Simulation summary

formula, symmetry, case, theory, result
PtAu, R-3m, -, PBE, density of states within about 0.2 eV of the Fermi level 0.574 states/eV per atom; mean Fermi velocity 6.637 10⁵ m/s
N2TaTi, "P4/mmm, no. 123", (001)-plane biaxial strain: +0.8%, r²SCAN, "density of states within about 0.2 eV of the Fermi level 0.428 states/eV per atom; mean Fermi velocity 8.661 10⁵ m/s; energy relative to the unstrained cell 3.037 meV/atom; mean in-plane stress, positive in tension 6.057 GPa"
Ga4Sb3P, P-43m, -0.5% biaxial strain in the (001) plane, optB88-vdW, density of states within about 0.2 eV of the Fermi level 0.019 states/eV per atom
O6SrTi2Zr, "P4/mmm, no. 123", under 16 GPa pressure, PBEsol, density of states within about 0.2 eV of the Fermi level 0.453 states/eV per atom; largest spin moment on one atom 0.000 μB
CdRh2Sn, "Fm-3m, no. 225", under 5 GPa pressure, vdW-DF2, density of states within about 0.2 eV of the Fermi level 0.685 states/eV per atom; mean Fermi velocity 3.648 10⁵ m/s
Fe2CoPd, P4/mmm, -3.6% uniaxial strain along [001], PBEsol, density of states within about 0.2 eV of the Fermi level 0.730 states/eV per atom; mean Fermi velocity 3.322 10⁵ m/s; spin polarisation near the Fermi level -61.19 %; largest spin moment on one atom 2.796 μB
hcp Pd, -, -, r²SCAN, density of states within about 0.2 eV of the Fermi level 2.237 states/eV per atom; mean Fermi velocity 2.546 10⁵ m/s
L12 Ir3Zr, "Pm-3m, no. 221", -, LDA, density of states within about 0.2 eV of the Fermi level 0.719 states/eV per atom; mean Fermi velocity 5.013 10⁵ m/s